Simulation summary

Calculations on a neutral Zr vacancy in ZrFe2Si [Fm-3m] (32-atom cell, from the pure elements) with DFT-r2SCAN yield a defect formation energy of 2.47 eV.
Calculations on neutral Au_i in LaAu9Zn3 [P-1, #2] (26-atom cell, chemical potentials of the pure elements) with DFT-r2SCAN yield a defect formation energy of 1.45 eV.
With DFT-HSE06, we obtain for the (110) surface of tetragonal GeP [I4mm] (10.0 Å film) (remark: doubtful: it includes the strain energy of another functional's geometry) a specific surface energy of 0.55 J/m^2.
With DFT-r2SCAN, we obtain for NiTi2O5 [Cmcm] a unit-cell edge length a of 3.787 Å, a lattice parameter b of 9.558 Å and a unit cell dimension c of 9.920 Å.
With DFT-r2SCAN, we obtain for neutral Vac_Sb in milotaite (PdSbSe) (24-atom cell, chemical potentials of the pure elements) a defect formation energy of 1.87 eV.
With vdW-DF3-opt2, we obtain for the (100) surface of Zn2In3 [P4/mbm] (10.8 Å film) (remark: doubtful: it includes the strain energy of another functional's geometry) a specific surface energy of 0.63 J/m^2.
With r2SCAN+D3(BJ)-ATM, we obtain for a (11-20) slab of K2Na2HgAs2 [R-3m, #166] (5.3 Å thick) an ionisation energy of 3.02 eV.
Calculations on N_O in pyrite IrO2 (1 out of 16) with SevenNet-l3i5 (machine-learned potential) yield an energy of substitution of 2.47 eV.
Calculations on Zn3AsPO8 [P1, #1] with SevenNet-l3i5 (machine-learned potential) yield a Debye temperature from elastic constants of 385.8 K.
With DFT-r2SCAN, we obtain for neutral H_i in FrYPo2 [P6_3/mmc, #194] (32-atom cell, chemical potentials of the pure elements) a defect formation energy of 1.50 eV.
Calculations on a (11-20)-oriented slab of MgTi3O6 (around 8 Å in thickness, indices relative to the ordered structure's axes) with DFT-PBEsol yield an ionisation energy of 4.08 eV.
Calculations on Sc6C2Bi3 [I4/mmm] with BEEF-vdW yield a theoretical energy band gap of 0.00 eV.
Calculations on a (110) slab of Fe6Co [I4/mmm, #139] (7.9 Å thick) with DFT-r2SCAN yield a specific surface energy of 2.60 J/m^2.
Calculations on Ir2Ni8Zn [C2/m, #12] with DFT-r2SCAN yield an electronic density of states near the Fermi level (within about 0.4 eV) of 1.438 states/eV per atom.
With HISS+SOC, we obtain for a (100)-oriented slab of AgZn2GaS4 (approximately 11 Å in thickness, {110}-oriented in the parent tetragonal frame, oxygen in place of the outermost sulfur) a theoretical direct gap Eg,dir of 3.622 eV.
With DFT-PBEsol, we obtain for InAl5P2As4 [P1, #1] a unit-cell edge length a of 4.013 Å, a lattice parameter b of 8.030 Å, a unit cell dimension c of 8.971 Å, a density of 3.703 g/cc, an average nearest-neighbour interatomic distance of 2.424 Å and a mean As–neighbor distance (4 nearest neighbors) of 2.477 Å.